Simulation summary

Formula & Symmetry & System & Functional & Distance from the Sc atom to its nearest neighbour, Te (charge +1) [Å] & Displacement of the Sc atom from the lattice site (charge +1) [Å] \\
\hline
Mg3CdTe4 & P-43m & Sc on Mg's site, an ordered alloy & DFT-HSE06 & 2.80 & 0.01 \\
zinc-blende CdTe & - & Sc-for-Cd substitution & DD-RSH-CAM & 2.78 & 0.07 \\